Relaxed structures from a DFT study of dmap adsorbed on Al/Ni-terminated NiAl(110) precovered with 5.3 Al(CH3) per nm²

They can include metastable forms and reference structures, such as a clean host or a free molecule. Learned potentials proposed many of the starting structures, and made any amorphous part.

A slab (Al37C10H27NNi32O), relaxed in rev-vdW-DF2 with the first 32 atoms held:
108
Lattice="9.9787 0 0 -3.3262 9.408 0 0 0 27.5" pbc="T T F"
Ni 0 0 6
Al 2.495 0 6
Ni 4.989 0 6
Al 7.484 0 6
Al -0.832 2.352 6
Ni 1.663 2.352 6
Al 4.158 2.352 6
Ni 6.652 2.352 6
Ni -1.663 4.704 6
Al 0.832 4.704 6
Ni 3.326 4.704 6
Al 5.821 4.704 6
Al -2.495 7.056 6
Ni 0 7.056 6
Al 2.495 7.056 6
Ni 4.989 7.056 6
Al 0.832 1.176 8.037
Ni 3.326 1.176 8.037
Al 5.821 1.176 8.037
Ni 8.316 1.176 8.037
Ni 0 3.528 8.037
Al 2.495 3.528 8.037
Ni 4.989 3.528 8.037
Al 7.484 3.528 8.037
Al -0.832 5.88 8.037
Ni 1.663 5.88 8.037
Al 4.158 5.88 8.037
Ni 6.653 5.88 8.037
Ni -1.663 8.232 8.037
Al 0.832 8.232 8.037
Ni 3.326 8.232 8.037
Al 5.821 8.232 8.037
Al 7.493 0.024 10.046
Al 4.179 2.362 9.996
Ni 3.327 4.696 10.036
Ni -0.007 7.014 10.037
Al 2.514 7.058 10.021
Al -0.842 9.359 10.039
Ni -0.001 0.002 10.062
Ni 5.008 0.029 10.074
Ni 1.662 2.33 10.061
Al -0.829 2.362 10.094
Ni 6.661 2.36 10.053
Al 0.816 4.66 10.06
Al 5.823 4.715 10.088
Ni 8.299 4.71 10.087
Al -2.484 7.071 10.138
Ni 5.034 7.069 10.08
Ni 3.365 1.18 11.875
Ni 3.354 8.269 11.928
Ni 4.995 3.389 12.014
Ni 1.701 5.829 11.964
Al 0.854 1.163 12.102
Ni 8.243 1.163 12.085
Al 2.576 3.473 12.14
Al 7.46 3.521 12.106
Al -0.841 5.888 12.094
Al 4.098 5.901 12.091
Al 0.912 8.135 12.053
Ni 0.063 3.513 12.246
Ni 6.553 5.884 12.245
Al 5.834 8.291 12.175
Ni -1.468 8.359 12.291
Al 5.786 1.092 12.678
Al 9.048 2.287 14.007
Al 5.617 4.538 13.968
Al 0.946 4.894 13.974
Al -2.399 7.055 14.042
Al 3.112 0.473 14.063
O 4.974 0.461 14.394
H 3.294 7.71 14.676
H 4.241 9.164 15.067
C 3.437 8.505 15.425
C 2.154 9.28 15.638
H 1.14 0.645 15.724
C 2.217 0.865 15.777
C 5.133 4.506 15.881
C 1.185 5.218 15.904
H 2.329 1.935 16.024
C 8.932 2.36 15.978
C -2.341 7.008 16.019
H 1.368 8.578 15.975
H 4.318 3.787 16.053
H 1.76 6.144 16.06
H 6.309 1.752 16.221
H 4.777 5.506 16.181
H 8.205 3.141 16.258
H 8.613 1.414 16.441
H -0.078 2.642 16.415
H 1.745 4.396 16.38
H 0.221 5.314 16.427
H 7.588 5.974 16.395
H -1.418 7.466 16.405
H 3.757 8.059 16.379
H 5.967 4.237 16.546
H 6.786 7.559 16.451
H 2.624 0.292 16.625
C 5.626 1.006 16.655
H 4.639 1.505 16.781
N 6.171 0.577 17.94
H 1.854 8.116 18.046
H 7.133 2.414 18.289
C 1.967 9.043 18.625
H 4.278 0.057 18.808
C 6.429 1.734 18.788
H 5.501 2.304 19.023
H 2.407 8.779 19.596
H 6.879 1.405 19.735

A slab (Al37C10H27NNi32O), relaxed in rev-vdW-DF2 with the first 32 atoms held:
108
Lattice="9.9787 0 0 -3.3262 9.408 0 0 0 27.5" pbc="T T F"
Ni 0 0 6
Al 2.495 0 6
Ni 4.989 0 6
Al 7.484 0 6
Al -0.832 2.352 6
Ni 1.663 2.352 6
Al 4.158 2.352 6
Ni 6.652 2.352 6
Ni -1.663 4.704 6
Al 0.832 4.704 6
Ni 3.326 4.704 6
Al 5.821 4.704 6
Al -2.495 7.056 6
Ni 0 7.056 6
Al 2.495 7.056 6
Ni 4.989 7.056 6
Al 0.832 1.176 8.037
Ni 3.326 1.176 8.037
Al 5.821 1.176 8.037
Ni 8.316 1.176 8.037
Ni 0 3.528 8.037
Al 2.495 3.528 8.037
Ni 4.989 3.528 8.037
Al 7.484 3.528 8.037
Al -0.832 5.88 8.037
Ni 1.663 5.88 8.037
Al 4.158 5.88 8.037
Ni 6.653 5.88 8.037
Ni -1.663 8.232 8.037
Al 0.832 8.232 8.037
Ni 3.326 8.232 8.037
Al 5.821 8.232 8.037
Ni 4.987 0.014 10.035
Ni 1.662 2.364 10.027
Al 4.164 2.381 10.039
Al 0.83 4.72 10.016
Al 5.799 4.666 10.036
Ni 8.311 4.684 10.017
Al -0.848 9.404 10.042
Ni 6.673 2.315 10.059
Al 9.15 2.307 10.052
Ni 3.321 4.732 10.067
Al -2.483 7.062 10.078
Ni 0.014 7.071 10.078
Al 2.521 7.096 10.084
Ni 5.011 7.06 10.108
Al 4.17 9.382 10.121
Ni 6.625 9.365 10.207
Ni 3.323 1.207 11.968
Al 5.816 1.167 12.041
Ni 0.017 3.533 11.954
Al 7.486 3.508 12.034
Ni 6.661 5.786 11.961
Ni 1.611 5.907 11.999
Ni -1.565 8.223 12.017
Al 0.917 1.196 12.145
Al 2.427 3.582 12.127
Al -0.843 5.835 12.129
Al 4.179 5.862 12.097
Al 0.843 8.295 12.135
Ni 8.373 1.19 12.206
Ni 4.914 3.492 12.183
Ni 3.384 8.198 12.288
Al 5.902 8.142 12.389
O -2.86 8.529 13.749
Al 4.062 2.159 13.963
Al -0.766 2.603 13.958
Al 5.928 4.715 13.951
Al 2.454 6.817 13.995
Al 7.293 0.198 14.092
H -1.224 6.474 14.693
H -0.518 8.093 14.964
C -2.666 8.05 15.097
H 6.512 7.313 15.302
C -1.31 7.398 15.287
H 1.224 0.616 15.691
C -0.497 3.242 15.805
H -0.622 4.337 15.815
H 9.468 0.28 15.898
C 3.709 2.055 15.9
C 6.159 4.678 15.915
C 2.261 6.424 15.917
C 6.853 0.267 16.026
H 1.806 5.429 16.045
C -2.817 9.258 16.036
H 2.897 2.76 16.147
H 0.532 3.025 16.131
H 5.763 0.189 16.158
H 3.387 1.044 16.196
H 6.329 3.642 16.247
H 7.027 5.27 16.239
H -1.148 7.161 16.349
H 5.264 5.049 16.441
H 3.234 6.427 16.434
H 1.614 7.159 16.42
H 7.191 1.193 16.516
H 4.579 2.327 16.513
H 8.793 2.811 16.546
H 3.979 8.826 16.559
N -2.526 8.967 17.435
H 6.487 7.085 17.476
H 1.623 1.46 17.805
C 6.524 8.024 18.043
H 5.49 8.428 18.119
C 0.886 0.77 18.238
H -0.088 1.304 18.316
H 6.867 7.787 19.061
H 1.212 0.509 19.255

A slab (Al37C10H27NNi32O), relaxed in rev-vdW-DF2 with the first 32 atoms held:
108
Lattice="9.9787 0 0 -3.3262 9.408 0 0 0 27.5" pbc="T T F"
Ni 0 0 6
Al 2.495 0 6
Ni 4.989 0 6
Al 7.484 0 6
Al -0.832 2.352 6
Ni 1.663 2.352 6
Al 4.158 2.352 6
Ni 6.652 2.352 6
Ni -1.663 4.704 6
Al 0.832 4.704 6
Ni 3.326 4.704 6
Al 5.821 4.704 6
Al -2.495 7.056 6
Ni 0 7.056 6
Al 2.495 7.056 6
Ni 4.989 7.056 6
Al 0.832 1.176 8.037
Ni 3.326 1.176 8.037
Al 5.821 1.176 8.037
Ni 8.316 1.176 8.037
Ni 0 3.528 8.037
Al 2.495 3.528 8.037
Ni 4.989 3.528 8.037
Al 7.484 3.528 8.037
Al -0.832 5.88 8.037
Ni 1.663 5.88 8.037
Al 4.158 5.88 8.037
Ni 6.653 5.88 8.037
Ni -1.663 8.232 8.037
Al 0.832 8.232 8.037
Ni 3.326 8.232 8.037
Al 5.821 8.232 8.037
Ni 5.011 0.007 10.031
Al 7.51 0 10.026
Ni 6.656 2.34 10.044
Al 4.172 2.369 10.049
Al 5.79 4.682 10.041
Ni 8.313 4.704 10.024
Al 7.478 7.062 10.037
Al -0.829 9.402 10.041
Ni 1.665 2.345 10.085
Al -0.799 2.365 10.064
Al 0.823 4.69 10.119
Ni 3.302 4.707 10.079
Ni 0.009 7.026 10.096
Al 2.486 7.046 10.072
Ni 4.993 7.058 10.053
Ni 0.009 0.008 10.173
Ni -1.584 8.15 11.94
Ni 3.373 1.168 11.981
Ni 8.339 1.178 11.986
Al 7.462 3.541 12.001
Ni 6.638 5.863 11.964
Ni 3.397 8.263 11.995
Al 5.902 1.128 12.142
Al 2.491 3.522 12.085
Al -0.871 5.818 12.135
Al 4.159 5.89 12.084
Al 0.835 8.296 12.096
Ni 4.986 3.478 12.193
Ni 1.64 5.97 12.238
Al 0.926 1.089 12.315
Ni -0.001 3.389 12.265
Al 5.832 8.203 12.299
O -2.845 8.859 13.583
Al 5.891 4.813 13.946
Al 4.04 2.2 13.97
Al 8.758 2.383 14.007
Al 2.627 7.273 13.97
Al 0.949 4.636 14.058
H -1.051 6.95 14.643
H -0.523 8.627 14.93
C -2.667 8.359 14.951
H 6.599 7.522 15.059
C -1.264 7.864 15.216
H 9.224 0.408 15.626
H 0.954 0.929 15.72
C 0.27 0.081 15.906
C 3.978 1.925 15.925
C 8.189 2.644 15.885
C 5.739 5.099 15.9
C 2.613 7.794 15.874
H 7.852 3.68 16.028
C 1.075 4.582 16.038
H 3.115 8.768 15.992
H 7.354 1.975 16.149
H 4.852 5.724 16.091
H 3.427 1.008 16.181
H 1.574 7.903 16.224
H 4.998 1.818 16.329
H 6.613 5.615 16.33
H -1.164 7.65 16.292
H 3.5 2.772 16.442
H 1.012 3.553 16.421
H 5.602 4.157 16.449
H 2.026 5.013 16.386
H 0.259 5.16 16.502
H 3.109 7.073 16.541
H 9.004 2.469 16.598
H 5.475 7.671 17.125
N -2.975 9.105 17.308
H 1.741 1.189 17.827
C 5.78 8.485 17.793
H 4.937 9.209 17.865
C 0.805 0.753 18.202
H 0.061 1.569 18.333
H 5.951 8.057 18.792
H 1.003 0.323 19.195

A slab (Al37C10H27NNi32O), relaxed in rev-vdW-DF2 with the first 32 atoms held:
108
Lattice="9.9787 0 0 -3.3262 9.408 0 0 0 27.5" pbc="T T F"
Ni 0 0 6
Al 2.495 0 6
Ni 4.989 0 6
Al 7.484 0 6
Al -0.832 2.352 6
Ni 1.663 2.352 6
Al 4.158 2.352 6
Ni 6.652 2.352 6
Ni -1.663 4.704 6
Al 0.832 4.704 6
Ni 3.326 4.704 6
Al 5.821 4.704 6
Al -2.495 7.056 6
Ni 0 7.056 6
Al 2.495 7.056 6
Ni 4.989 7.056 6
Al 0.832 1.176 8.037
Ni 3.326 1.176 8.037
Al 5.821 1.176 8.037
Ni 8.316 1.176 8.037
Ni 0 3.528 8.037
Al 2.495 3.528 8.037
Ni 4.989 3.528 8.037
Al 7.484 3.528 8.037
Al -0.832 5.88 8.037
Ni 1.663 5.88 8.037
Al 4.158 5.88 8.037
Ni 6.653 5.88 8.037
Ni -1.663 8.232 8.037
Al 0.832 8.232 8.037
Ni 3.326 8.232 8.037
Al 5.821 8.232 8.037
Ni 4.994 0.004 10.038
Al 7.516 0.049 10.021
Ni 1.649 2.329 10.037
Al 9.13 2.341 10.041
Al 0.836 4.712 10.046
Al 5.806 4.716 10.027
Ni 8.301 4.698 10.046
Al 4.129 2.339 10.058
Ni 6.637 2.379 10.063
Ni 3.339 4.719 10.119
Al 2.49 7.034 10.101
Al -2.482 7.062 10.072
Ni -0.001 7.063 10.099
Ni 4.977 7.066 10.087
Ni -3.313 9.392 10.06
Al -0.816 9.395 10.102
Ni 3.39 8.351 11.928
Al 5.827 1.2 12.04
Ni -0.04 3.515 11.98
Ni 4.931 3.58 11.998
Ni 6.596 5.861 12.004
Al 0.852 1.142 12.054
Al 2.413 3.487 12.104
Al -0.815 5.799 12.128
Ni 1.589 5.82 12.054
Al 0.913 8.229 12.14
Al 5.841 8.241 12.101
Ni 3.352 1.198 12.218
Ni 8.337 1.274 12.18
Al 7.399 3.583 12.166
Ni -1.601 8.125 12.222
Al 4.156 5.913 12.358
O 2.945 6.048 13.728
Al 4.11 9.378 13.944
Al 4.367 2.433 13.977
Al -0.624 2.477 13.97
Al 7.364 6.872 13.971
Al 2.425 0.024 14.054
H 2.63 4.387 14.946
C 2.887 5.473 15.035
H 5.005 5.115 15.052
H 0.793 5.821 15.361
C 4.25 5.612 15.679
H 1.81 7.24 15.68
C 1.741 6.138 15.827
H 4.522 6.673 15.752
C 4.804 2.41 15.903
C -0.356 2.604 15.914
C 7.403 6.456 15.894
C 4.072 9.325 15.916
C 2.319 0.102 16.031
H 5.735 2.969 16.091
H 0.556 3.178 16.143
H 7.164 5.394 16.063
H 4.95 1.375 16.243
H 7.347 0.936 16.325
H -1.572 6.653 16.291
H 3.209 8.765 16.298
H 4.986 8.855 16.315
H 2.392 1.133 16.403
H -0.25 1.609 16.369
H 8.769 3.103 16.401
H -1.951 9.082 16.398
H 4.01 2.857 16.519
H 6.692 7.057 16.482
H -0.184 8.931 16.483
H 4.278 5.157 16.678
H -0.217 4.971 17.181
N 1.735 5.766 17.246
H 3.512 6.823 17.74
C 0.397 5.625 17.806
H -0.123 6.604 17.915
C 2.487 6.686 18.094
H 2.003 7.689 18.142
H 0.468 5.175 18.808
H 2.528 6.283 19.117

A slab (Al37C5H15Ni32), relaxed in rev-vdW-DF2 with the first 32 atoms held:
89
Lattice="9.9787 0 0 -3.3262 9.408 0 0 0 27.5" pbc="T T F"
Ni 0 0 6
Al 2.495 0 6
Ni 4.989 0 6
Al 7.484 0 6
Al -0.832 2.352 6
Ni 1.663 2.352 6
Al 4.158 2.352 6
Ni 6.652 2.352 6
Ni -1.663 4.704 6
Al 0.832 4.704 6
Ni 3.326 4.704 6
Al 5.821 4.704 6
Al -2.495 7.056 6
Ni 0 7.056 6
Al 2.495 7.056 6
Ni 4.989 7.056 6
Al 0.832 1.176 8.037
Ni 3.326 1.176 8.037
Al 5.821 1.176 8.037
Ni 8.316 1.176 8.037
Ni 0 3.528 8.037
Al 2.495 3.528 8.037
Ni 4.989 3.528 8.037
Al 7.484 3.528 8.037
Al -0.832 5.88 8.037
Ni 1.663 5.88 8.037
Al 4.158 5.88 8.037
Ni 6.653 5.88 8.037
Ni -1.663 8.232 8.037
Al 0.832 8.232 8.037
Ni 3.326 8.232 8.037
Al 5.821 8.232 8.037
Ni -0.001 0.01 10.045
Ni 4.995 0.004 10.048
Al 7.48 7.059 10.036
Al -0.83 9.405 10.044
Al 4.166 9.401 10.019
Ni 6.67 2.347 10.063
Al -0.801 2.372 10.073
Ni 1.681 2.366 10.067
Al 4.184 2.373 10.068
Ni -1.663 4.705 10.065
Al 0.819 4.705 10.125
Ni 3.308 4.702 10.065
Al 5.803 4.681 10.066
Ni 0.002 7.038 10.086
Al 2.47 7.039 10.073
Ni 4.979 7.042 10.05
Ni 8.36 1.112 11.985
Ni 3.361 1.183 12.002
Ni 6.637 5.904 11.998
Ni -1.692 8.22 11.964
Ni 3.354 8.248 11.981
Al 0.906 1.135 12.139
Al 5.897 1.132 12.141
Al 2.485 3.547 12.093
Al 7.485 3.521 12.074
Al 4.143 5.877 12.087
Al 0.775 8.3 12.134
Ni 5.012 3.494 12.248
Al -0.899 5.895 12.171
Al 5.821 8.209 12.195
Ni -0.029 3.464 12.262
Ni 1.615 5.987 12.257
Al 4.037 2.211 13.998
Al 8.966 2.16 13.987
Al 5.926 4.861 13.984
Al 2.642 7.264 13.983
Al 0.88 4.675 14.08
C 8.668 1.822 15.902
C 3.929 1.952 15.945
C 6.087 5.061 15.936
C 2.837 7.683 15.895
H 7.715 1.288 16.039
H 3.373 8.638 16.008
C 0.923 4.618 16.056
H 3.252 1.118 16.187
H 6.58 6.013 16.189
H 9.469 1.183 16.309
H 4.922 1.715 16.36
H 0.952 3.583 16.429
H 6.678 4.241 16.373
H 5.099 5.049 16.422
H 3.412 6.913 16.432
H 1.857 7.778 16.389
H 8.635 2.744 16.5
H 3.56 2.853 16.459
H 0.018 5.096 16.468
H 1.792 5.152 16.466
